rev-vdW-DF2 gives (MeCp)PtMe3 on the bare (100) face of Cu (coverage 0.99 per nm², intact) (remark: partly dissociated, with a bond stretched by over 18%) a closest bonding distance of adsorbate Pt to surface Cu of 2.65 Å.